We ran PET-OMat-S (machine-learned potential) on wurtzite SiGe and found that its G$_{VRH}$ is 51.93 GPa, its aggregate Young's modulus Y (VRH) is 125.4 GPa and its energy relative to the Imm2 phase is 16.38 meV atom⁻¹. We ran PET-OMat-S (machine-learned potential) on cobalt monogermanide in No. 194 and found that its G$_{VRH}$ is 52.95 GPa, its aggregate Young's modulus Y (VRH) is 142.5 GPa and its energy relative to the P213 phase is 42.65 meV atom⁻¹. When HgZnS2 in P3m1 is calculated with SevenNet-l3i5 (machine-learned potential), the G$_{VRH}$ is 18.78 GPa, the aggregate Young's modulus Y (VRH) is 50.73 GPa, the C11 is 77.40 GPa, the C12 is 45.64 GPa, the C13 is 39.26 GPa and the C33 is 109.8 GPa. When Sc2YN3 in I4/mmm is calculated with PET-OMAD-S (machine-learned potential), the G$_{VRH}$ is 145.6 GPa, the aggregate Young's modulus Y (VRH) is 345.1 GPa, the C11 is 377.8 GPa, the C12 is 91.11 GPa, the C13 is 80.41 GPa and the C33 is 382.8 GPa.